## Cu(111) with adsorbed AlCl
detailed balance with unit sticking on r²SCAN+rVV10//rev-vdW-DF2 results
remark: the same calculation in rev-vdW-DF2 missed its lab check on binding energies
log10(kd/s⁻¹) for desorption at 200 °C: -11.8
log10(kd/s⁻¹) for desorption at 300 °C: -7.1
log10(kd/s⁻¹) for desorption at 400 °C: -3.8

## free-standing (011) slab of polar orthorhombic (Pca21) Hf0.5Zr0.5O2 with 8 cation layers, polar axis c, Hf and Zr in alternate planes, 1×2 cell, with 3 × (OH⁻ added on the positive face and H⁺ added on the negative face) per 75 Å² cell
r²SCAN+rVV10 results
remark: not checked against measurements; it may have no barrier to the lower form; only metastable
average bond length d_avg of O coordinated to 2 metal atoms at the surface with negative polarization charge: 2.00 Å
mean Bader charge qB of oxygen with 2 cation neighbours at the negatively polarised face: -1.30 e
average bond length d_avg of O coordinated to 3 metal atoms at the surface with negative polarization charge: 2.10 Å
mean Bader charge qB of oxygen with 3 cation neighbours at the negatively polarised face: -1.31 e
avg. OH–cation bond length (OH bound to 1 cation, negative polar face): 1.97 Å
mean Bader charge on OH bonded to 1 cation at the negative polar face: -0.65 e

## Al in place of one Ni atom 5.2 Å below the ferromagnetic Ni(100) surface
rev-vdW-DF2 results
remark: this method missed its lab check on pure metals
E_sub (Al from Al(s), Ni to FM Ni(s)): -1.60 eV

## pristine (100) surface of TiN, reaction Ru(PhEt)(Et-chd) → Ru(PhEt)* + Et-chd* (Ru(PhEt)(Et-chd) = (1-ethyl-1,4-cyclohexadiene)(ethylbenzene)ruthenium) at a full inhibitor layer of aniline (bound by aniline → C6H6N* + ½ H2; 4.5 per nm²), less one molecule per cell,, 1.78 nm² cell, gas at 10 Pa
transition-state theory on r²SCAN+rVV10 results
remark: not checked against measurements; a higher saddle may lie on the way; from a constrained structure, not a true saddle; its electronic state is in doubt; with estimated vibrations
log10 of the prefactor of the reaction from the adsorbed state in s⁻¹ at 250 °C: 13.9
log10 of the rate constant from the adsorbed state in s⁻¹ at 250 °C: -10.5

## the gas-phase dissociative ionization e⁻ + Ta(O)H2 → Ta(O)H⁺ + H + 2 e⁻
B2GP-PLYP-D3(BJ)//ωB97X-D3(BJ) results
remark: not checked against measurements; a ground state's spin is unsure
thermodynamic threshold energy at 0 K: 10.86 eV

## MgO(100) (clean surface), etch step Cl2(g) → Cl (on 1 Mg) + Cl (on 1 O) (Cl2 breaking its Cl-Cl bond), 1.41 nm² cell
r²SCAN+rVV10 results
scissile Cl–Cl bond length in the transition-state geometry: 2.86 Å

## second transition state in the aqueous cleavage of the Si-O bond of Si(NH2)3-OSiH3 (a cluster model of silicon oxynitride) by HF, 3 further explicit waters, etchant at 1 mol/L, associative path; at this point: 2 H transfers
ωB97M-V/SMD//B3LYP-D4 results
Si(central)–O(leaving) Wiberg index: 0.59
IAO-derived charge of the silicon center: 1.77 e
IAO-derived partial atomic charge on the O being displaced: -1.03 e

## the gas-phase reaction Al(CH2CHCH2)I2 → AlHI2 + CH2CCH2
ωB97M(2)//PBE0-D3(BJ) results
remark: the same calculation in ωB97M-V missed its lab check on main-group barriers
activation enthalpy of an individual reaction step at 298 K: 189.2 kJ mol⁻¹